We ran r2SCAN+U on Al₃CrO₆ [Pc] and found that its second-order elastic constant C11 is 453 GPa, its second-order elastic constant C12 is 131 GPa, its second-order elastic constant C13 is 154 GPa, its second-order elastic constant C22 is 468 GPa, its second-order elastic constant C23 is 170 GPa and its second-order elastic constant C33 is 421 GPa.
We ran r2SCAN+rVV10 on Cs₂Se₄SrTh [P2/m] and found that its second-order elastic constant C44 is 21.5 GPa, its second-order elastic constant C55 is 19.4 GPa, its second-order elastic constant C66 is 20.9 GPa, its second-order elastic constant C15 is -7.4 GPa, its second-order elastic constant C25 is 8.6 GPa and its second-order elastic constant C35 is -0.7 GPa.